Computed values

freestanding (001)-oriented ZrO2 thin film 3 cation layers thick, cut from the ferroelectric orthorhombic Pca2_1 phase, polar axis c, with 1 × (OH⁻ added on the positive face and H⁺ added on the negative face) per 27 Å² cell
functional: one-shot HSE06 on r²SCAN+rVV10 orbitals and geometries
remark: not checked against measurements; rough, as the bare film leaves this phase
energy change from the bare film (per pair of charges put on the faces, taking up H2O, negative if favorable): -0.332 eV

MoSe2 monolayer on a polar CuBiP2Se6 monolayer, 2×2 on 1×1 cells, the polar layer strained to fit, the polar layer's dipole away from MoSe2, which lies on its side without the Cu
functional: optB86b-vdW
remark: not checked against measurements
valence band offset (MoSe2's edge minus the polar layer's): 0.483 eV
valence band edge of MoSe2 relative to the vacuum below the polar layer: -5.138 eV

NH3 adsorbed on Ni-terminated δ-Ni2Si(100) (axes b < a < c)
functional: rev-vdW-DF2
zero-point energy change on adsorption: 0.11 eV
net Bader charge on the adsorbate: 0.14 e
work function change on adsorption (one adsorbate per 1.05 nm²): -1.04 eV
highest harmonic wavenumber of the adsorbate: 3456 cm-1

gas-phase dissociative electron attachment e⁻ + ZnMe(SH) → ZnMe⁻ + SH
functional: r²SCAN-D4//ωB97X-D3(BJ)
remark: not checked against measurements
thermochemical threshold energy at 0 K: 2.92 eV

pair of neutral Ar and Sb atoms in vacuum, lowest electronic state found, relative to the separate atoms
functional: scalar-relativistic CCSD(T)
remark: not checked against measurements
interaction energy (1.5 Å apart): 25.84 eV
interaction energy (1.6 Å apart): 17.96 eV
interaction energy (1.8 Å apart): 8.992 eV
interaction energy (2 Å apart): 4.875 eV
interaction energy (2.2 Å apart): 2.987 eV
interaction energy (2.4 Å apart): 2.127 eV

a free-standing (101) film of 8 cation layers cut from monoclinic (P21/c) HfO2, with 2 H2O taken up on each face per 41 Å² cell
functional: one-shot HSE06 on r²SCAN+rVV10 orbitals and geometries
remark: not checked against measurements; sensitive to the arrangement of H; the k-mesh can miss a band edge
electron affinity (from the bulk band edge, mean of both faces): 2.08 eV

bare Mo(110) slab, H2 adsorbed on a full inhibitor layer of aniline (bound by aniline → C6H6N* + ½ H2; 2.6 per nm²), 1.54 nm² cell
functional: r²SCAN+rVV10
shortest distance from the molecule's H to the surface's C: 2.91 Å
net Bader charge of the adsorbed molecule: 0.00 e

the Σ3 (112)[1-10] symmetric tilt grain boundary in rock-salt TaC
functional: DFT (r2SCAN)
remark: not checked against measurements
work of separation: 4.55 J/m²

free-standing (111) slab of monoclinic (P21/c) Hf0.5Zr0.5O2 with 5 cation layers, Hf and Zr in alternate planes, with 4 × (O replaced by NH) on each face per 49 Å² cell
functional: r²SCAN on r²SCAN+rVV10 geometries
remark: not checked against measurements
surface energy (mean of both faces, relative to the crystal and free NH3 and H2O at 0 K): 2.88 J/m2
energy relative to the bulk monoclinic (P21/c) phase and free NH3 and H2O at 0 K: 880.4 meV per cation
energy change from the bare film (per O replaced by NH, taking up NH3 and giving off H2O, negative if favorable): 1.123 eV

amorphous In-Ga-Zn oxide (In:Ga:Zn = 1:3:2), O atom (bonded to 1 Ga and 2 Zn at 1.78 to 1.96 Å), defect-free, quenched sample 3
functional: HSE06 on r²SCAN geometries
remark: such values missed their lab check; a learned potential made the glass
quadrupole coupling C_Q of ¹⁷O: 5.78 MHz

O vacancy in the vicinity of the a-InGaZnO4/a-SiO2 interface (model no. 2), 3.2 Å into the amorphous InGaZnO4 from interface 1, total charge +2, reaction: H in the O vacancy + H on a nearby anion → the vacancy + H2
functional: r²SCAN + transition-state theory with a kT/h prefactor
remark: one path at one site in one model; not checked against measurements
log10 of the zero-point-corrected forward rate per second (at 125 °C): -10.6
log10 of the zero-point-corrected forward rate per second (at 400 °C): -0.8

TiN [Fm-3m]
functional: RPBE on rescaled r²SCAN geometries
remark: not checked against measurements
bulk ballistic conductance per area at 300 K (along [110]): 1.23 ×10¹⁵ S/m²

interstitial O in a stack of amorphous Al2O3 between Mo(110) electrodes, 2.1 Å from the electrode's outer plane at interface 1, 8.9×10¹³ per cm²
functional: DFT (PBEsol)
remark: one site in one model; not checked against measurements
formation energy at the electrode's Fermi level (against O2 molecules): -4.21 eV

cyclo[CH2CH2CH2CH2CH2] adsorbed on Si-terminated C54-TiSi2(111)
functional: rev-vdW-DF2
zero-point energy change on adsorption: 0 eV
net Bader charge on the adsorbate: -0.07 e
work function change on adsorption (one adsorbate per 1.36 nm²): -0.11 eV
highest harmonic wavenumber of the adsorbate: 2992 cm-1

unmodified copper (100), ordered monolayer of the phosphonic acid C18H39O3P (R-PO(OH)2 → RPO3* + H2, R = octadecyl), 3.94 molecules per nm², 1 per cell
functional: r²SCAN+rVV10 on rev-vdW-DF2 geometries
remark: this kind of calculation missed its lab check; such changes were mostly too negative
change in work function on coating: -0.01 eV

the gas-phase reaction InCl3(NHMe2) → InCl3 + HNMe2
functional: CCSD(T)//PBE0-D3(BJ)
bond dissociation enthalpy at 298 K: 149.1 kJ/mol

the reaction O2* → 2 O* on Rh(111) precovered with 1.9 acac per nm², 1.57 nm² cell, acac: acetylacetonate
functional: RPBE//rev-vdW-DF2
remark: the clean surface's value is doubtful; the clean surface's cell may differ in width
energy of the transition state less that on the clean surface, both relative to the gas: 0.00 eV

dissociative ionization of gaseous TaFCl into TaF + Cl⁺ + 2 e⁻ by electron impact
functional: CCSD(T)//ωB97X-D3(BJ)
remark: not checked against measurements; a ground state's spin is unsure; spin-contaminated
thermochemical threshold energy at 0 K: 17.75 eV

Sc,F-codoped t-HfO2 (P42/nmc) with 3.12% Sc on the cation sublattice and 1.56% F on the anion sublattice, stress-free, one quasi-random Hf31ScO63F cell
functional: DFT (r2SCAN)
remark: the same calculation in r2SCAN+rVV10 missed its lab check; the tetragonal cell is distorted, and is tetragonal only on average; linear only in small fields; functionals disagree widely
mean static permittivity (at fixed strain): 29.2
lowest principal static permittivity (at fixed strain): 18.6
middle principal static permittivity (at fixed strain): 33.1
highest principal static permittivity (at fixed strain): 35.8

Ru2Si [Pnma], r2SCAN structure, axes b < a < c
functional: DFT (PBEsol)
mean Fermi velocity: 3.15 ×10⁵ m/s

bare W(110) slab, tetrakis(dimethylamido)zirconium adsorbed on a full inhibitor layer of butanethiol (bound by BuSH → C4H9* + S* + ½ H2; 2.7 per nm²), less one molecule per cell,, 1.48 nm² cell
functional: transition-state theory on r²SCAN+rVV10
remark: not checked against measurements; its electronic state is in doubt; with estimated vibrations
Arrhenius activation energy of molecular desorption (250 °C): 1.00 eV
log10 of the prefactor of molecular desorption in s⁻¹ (250 °C): 19.0
log10 of the rate constant of molecular desorption in s⁻¹ (150 °C): 7.1
log10 of the rate constant of molecular desorption in s⁻¹ (250 °C): 9.4
log10 of the rate constant of molecular desorption in s⁻¹ (350 °C): 10.9

gas-phase dissociative electron attachment e⁻ + SiH3(NsBu2) → SiH3⁻ + NsBu2
functional: PBE0-D3(BJ)//ωB97X-D3(BJ)
remark: not checked against measurements
thermochemical threshold energy at 0 K: 2.19 eV

BN [F-43m], B-site W (W_B), charge +1, 2 unpaired electrons, no free-carrier scattering
functional: HSE06 (partly with r²SCAN force constants) + T-matrix and Boltzmann transport
remark: the same calculation in r2SCAN missed its lab check on dopants that give free carriers; the defect's scattering is probably a little low; leaves out scattering by the defect's spin or reorientation; from a small supercell, whose images affect the defect strongly
threshold defect concentration (lowering the lattice thermal conductivity at 300 K by 10%): 2.6e+18 cm⁻³
threshold defect concentration (lowering the lattice thermal conductivity at 300 K by 50%): 4.3e+19 cm⁻³

reaction CH3CH(CH3)NC(CH3)(O)NCH(CH3)CH3* → iPr-amd* + O* on Co(0001), iPr-amd: N,N'-diisopropylacetamidinate
functional: harmonic transition-state theory on r²SCAN+rVV10//rev-vdW-DF2
remark: the same calculation in rev-vdW-DF2 missed its lab check on barriers
log10 of the forward rate constant in s⁻¹ (200 °C): 7.8
log10 of the forward rate constant in s⁻¹ (300 °C): 8.8
log10 of the forward rate constant in s⁻¹ (400 °C): 9.5
log10 of the backward rate constant in s⁻¹ (300 °C, per site at unit coverages): -0.2

α-Al2O3(0001) (hydroxylated, bridging OH: 15.3 nm⁻²), band of the C-C stretch of CH3 bonded to C (one mode per cell) at the reacting site after the step O-H* + Hf(MeCp)2Me(OMe) → O-Hf(MeCp)2(OMe)* + CH4, 1.4 nm² cell
functional: rev-vdW-DF2
remark: not checked against measurements; the product may have lower forms
infrared intensity (per cell, field normal to the surface): 0.0 km/mol

silicon dangling bond back-bonded to one oxygen and two germanium atoms near the interface of HfO2/SiO2 on Si0.75Ge0.25(001) biaxially strained to match silicon, 0.4 Å into the Si0.75Ge0.25 from interface 4, the lower (001) face of Si0.75Ge0.25 against SiO2, total charge 0, reaction: Si-H + H2O → Si-OH + H2
functional: HISS
remark: one path at one site in one model; the molecule starts bonded to another atom; not checked against measurements
energy of the initial state relative to the neutral passivated site alone and H2O in the gas: -1.30 eV

gas-phase reaction Al(N(CH3)2)2Cl → Al(N(CH3)2)(CH3N)Cl + CH3
functional: a collision-limit estimate on ωB97M(2)//PBE0-D3(BJ) with Lindemann falloff
remark: not checked against measurements
log10 of an upper bound on the rate constant in s⁻¹ (300 °C, in 100 Pa of N2): -14.0

glassy InGaZnO4, Zn atom (bonded to 4 O at 1.87 to 2.11 Å), defect-free, quenched sample 8
functional: LAK on r²SCAN geometries
remark: such values missed their lab check; a learned potential made the glass; the sign means little, as η is near 1
quadrupole coupling C_Q of ⁶⁷Zn: -24.9 MHz

AlH2(N(CH3)2)* → AlH2* + N(CH3)2* on Al/Ir-terminated IrAl(110)
functional: r²SCAN+rVV10//rev-vdW-DF2
remark: this method puts whole depositions too far uphill; a bond is so stretched that an adsorbate may be little more than its pieces
reaction energy (each species adsorbed separately): 0.82 eV

SiC [F-43m], recoil event initiated on the carbon sublattice, bonded to 4 Si, 184-atom cell at 0 K, kicked along [0.75 0.4 1], 54° from pointing at a bonded neighbour, on a line that passes 1.0 Å from the C atom 2.9 Å ahead, one trajectory after a recoil of 27.1 eV
functional: r²SCAN molecular dynamics
time of the highest potential energy: 50.7 fs
distance of the struck atom from its site (at the highest potential energy): 4.77 Å
closest C-C approach in the cell: 1.22 Å
closest C-Si approach in the cell: 1.45 Å
closest Si-Si approach in the cell: 2.33 Å

layered hexagonal phase of AlN with a lanthanum cation fraction of 16.7%, constrained to stay flat, clamped to the wurtzite phase's (0001) plane at -2% biaxial strain, one quasi-random Al40La8N48 cell
functional: DFT (LDA)
remark: not checked against measurements
lattice constant a: 3.160 Å
lattice constant c: 5.432 Å

amorphous In-Zn-O with In:Zn = 1:5, Zn atom (neighbours O at 1.95, 2.00, 2.02 and 2.02 Å; nearest metal Zn at 2.74 Å; 2.42 Å from the defect) at interstitial H (charge 0; as H on metal; nearest metals Zn at 1.7 Å, Zn at 1.7 Å, Zn at 2.4 Å, Zn at 2.7 Å and Zn at 2.8 Å)
functional: DFT (r2SCAN)
remark: a learned potential made the glass; the isotropic part lacks core polarization; this form is never the stable one in HSE06
isotropic ⁶⁷Zn hyperfine coupling: -8.1 MHz
principal ⁶⁷Zn hyperfine value (smallest in size): -7.6 MHz
principal ⁶⁷Zn hyperfine value (middle in size): -8.2 MHz
principal ⁶⁷Zn hyperfine value (largest in size): -8.5 MHz